Within PET-OMat-S (machine-learned potential), Zn4SiIBr3 (P-43m) is found to have an average volume per atom of 30.1 Å³/atom.